Calculated properties

Au5Sn [R32], r2SCAN structure / LAK / product of bulk resistivity and electron mean free path for current along a, with constant mean free path: 10.9 ×10⁻¹⁶ Ω m² / resistivity–mean free path product for transport along c, constant-λ approximation: 14.7 ×10⁻¹⁶ Ω m² / ρλ product (constant mean free path, from the direction-averaged conductivity): 12.0 ×10⁻¹⁶ Ω m²